With HSE, we obtain for an In atom (bonded to 5 O at 2.06 to 2.25 Å; 2.8 Å from the defect's centre; 0.3 Å into the amorphous SiO2 from the interface) at a Ga vacancy with added H (charge +2; spin moment 2 μB; 2.2 Å into the amorphous InGaZnO4 from the interface) in a stack of a-SiO2/a-InGaZnO4 stack (model 2) (remark: one small model of the interface; includes a wider rearrangement of the stack; atoms move off their sites) an intrinsic-atomic-orbital (IAO) charge of In (ground state) of 1.33 e.